Formula	Symmetry	Method	Remark	Calculated energy gap [eV]	observed
Ca3La4O9	Cc	DD-RSH-CAM with spin-orbit coupling	-	6.55	-
As1 La1 Se1	Pnma	DFT (r2SCAN)	without spin-orbit coupling	0.00	-
O5 V1 Y2	Pnma	hybrid DFT (HSE06)	-	3.37	-
Pb4Zr3TiO12	I4mm	DD-r²SCANH with spin-orbit coupling	-	3.53	-
Ge1 Na1 Sb1	P6_3mc	DFT (r2SCAN)	-	0.26	-
Pt1 S1 Se1	P3m1	hybrid DFT (HSE06)	-	0.55	-
Ce2 Ge7 Ir12	P-6	DFT (r2SCAN)	-	0.00	-
MnSi17N24	Pm	hybrid DFT (HSE06)	-	1.99	-
tristrontium aluminate	I4/mmm	an optimally tuned hybrid with spin-orbit coupling	-	4.84	Sr3Al2O6 (Pa-3): band gap = 6.3 eV
Cd1 O48 W12 Zn11	C2	r²SCANh	-	4.20	-
Fe2 Ni5 Zr2	C2/m	DFT (r2SCAN)	-	0.00	-
Ag1 Cd1 Cu1 Ge1 Se4	I-4	hybrid DFT (HSE06)	-	1.03	-
Al1 Cu3 S4	P-43m	DFT (r2SCAN)	-	0.00	-
O6 Pb2 Sb1 Tm1	R-3	hybrid DFT (HSE06)	4f levels left out	4.02	-
Cd1 Te3 Zn2	Cc	an optimally tuned hybrid with spin-orbit coupling	-	2.14	-
Ce2Mg2Zn15	R-3m	DFT (r2SCAN)	-	0.00	-